Simulation summary

- YAl3N4 (Cm), Li on Y's site, an ordered alloy: DD-RSH-CAM minimum Li–N interatomic distance in charge state +2 1.84 Å, displacement of Li from the lattice site in charge state +2 0.59 Å, minimum Li–N interatomic distance in charge state +1 1.89 Å, displacement of Li from the lattice site in charge state +1 0.49 Å, minimum Li–N interatomic distance in charge state 0 1.92 Å, displacement of Li from the lattice site in charge state 0 0.40 Å